formula; space group; functional; average DOS within approximately ±0.4 eV of the Fermi level [states/eV per atom]; alloy formation enthalpy from the P4/mmm parent compounds TiRh2Al3 and TaRh2Al3 [meV atom⁻¹]
TaTiRh4Al6; I4/mmm; optB88-vdW; 0.366; -9.559